Computed values

[harmonic transition-state theory on rev-vdW-DF2] *NH₂NH → *NH₂N + *H over Mo(111) (remark: this method missed its lab check on barriers): log10 of the forward rate constant in s⁻¹ at 200 °C = 3.7, log10 of the forward rate constant in s⁻¹ at 300 °C = 5.4, log10 of the forward rate constant in s⁻¹ at 400 °C = 6.5, log10 of the backward rate constant in site⁻¹ s⁻¹ at 300 °C and unit coverages = 1.2
[harmonic transition-state theory on optB88-vdW//rev-vdW-DF2] *CCHCHCHO → *CCHCHCO + *H over Ru(10-11) (remark: the same calculation in rev-vdW-DF2 missed its lab check on barriers): log10 of the forward rate constant in s⁻¹ at 200 °C = 10.0, log10 of the forward rate constant in s⁻¹ at 300 °C = 10.5, log10 of the forward rate constant in s⁻¹ at 400 °C = 10.9, log10 of the backward rate constant in site⁻¹ s⁻¹ at 300 °C and unit coverages = 6.5